DFT results

amorphous InGaZnO4, Ga atom (bonded to 4 O at 1.80 to 1.92 Å), defect-free, quenched sample 2 by HSE06 on r2SCAN geometries (remark: such values missed their lab check; a learned potential made the glass) => ⁷¹Ga quadrupole coupling constant (C_Q) 21.8 MHz